{"compound": "α-quartz SiO2(10-10) with 7.6 vicinal silanols per 100 Å²", "system": "etch step (*O)3Si(OH) + HF(g) + HF(g) → (*O)2SiF(OH) + *OH + HF(g) (HF breaking the Si-O back bond, with a second HF as the proton's relay), 1.31 nm² surface cell", "method": "transition-state theory on HSE06-D3(BJ)//r2SCAN+rVV10", "remark": "r2SCAN+rVV10 missed its lab check on barriers; the products lie above the transition state", "log10 of the forward rate constant (s⁻¹) at 25 °C, starting from the adsorbed reactant": -21.4, "log10 of the forward rate constant (s⁻¹) at 250 °C, starting from the adsorbed reactant": -7.3, "log10 of the forward rate constant (s⁻¹) at 600 °C, starting from the adsorbed reactant": 0.2}